Computed values

compound, symmetry, theory, mass density [g/cm³], E_compound − E_competing phases [meV per atom], atomization energy per atom [eV/atom], total density of states (TDOS) at E_F [per eV per atom]
Co18Au20Ge3, I4/mmm, DFT (r2SCAN), 14.57, 57, 3.99, 0.52